Task: estimate the r2SCAN result for Au₆C₈Nb₃V₉ in No. 143.
Answer: density 10.30 g/cm³, atomization energy per atom 5.97 eV per atom and DOS(E_F) 0.549 per eV per atom

Task: estimate the r2SCAN result for BO₆Y₃(111) surface in No. 62.
Answer: E_surf 1.25 J m-2

Task: estimate the HSE06 result for CaFO₄ScTi in No. 62.
Answer: volume 12.8 Å3/atom

Q: What does r2SCAN give for CaN₄Y₄ in No. 10 (remark: the magnetic order is undecided)?
A: The net magnetic moment μ is 0.04 μB/atom.

Task: estimate the r2SCAN+U result for Mn₂O₈Si₂Te in No. 8.
Answer: bulk modulus B_0 49 GPa

Task: estimate the r2SCAN result for H at an interstitial site (Hᵢ) in BW in No. 62 (remark: in a cell of 16 atoms).
Answer: interstitial hydrogen binding energy -1.68 eV and effective volume of one added hydrogen atom 2.4 Å3

Task: estimate the r2SCAN+U result for La16AgNi7O32 in P-1.
Answer: E_form -2.98 eV per atom

Task: estimate the r2SCAN result for ordered Ga₀.₅Al₀.₅As in No. 26.
Answer: net magnetic moment μ 0.00 μB/atom

Q: What does r2SCAN+rVV10 give for HgInNaTe₅Zn₂ in No. 19?
A: The mean surface energy of the equilibrium morphology is 0.38 J m-2, the percentage area of the main crystallographic form in the equilibrium habit is 18 %, the flatness of the equilibrium crystal shape is 1.19, the elongation ratio of the Wulff shape is 1.01, the sphericity of the Wulff shape is 0.95 and the formation energy of a 5 nm nanoparticle is -0.414 eV per atom.

Task: estimate the HSE06 result for Mn₆O₈Ti in No. 225.
Answer: volume 11.4 Å3/atom

Q: What does RPA on RPBE's orbitals, for r2SCAN's lowest face give for CrB-type AlHf?
A: The RPA surface energy is 1.93 J m-2.

Task: estimate the r2SCAN+rVV10 result for MnO₈Sn₃(100) surface in No. 47.
Answer: E_surf 1.46 J m-2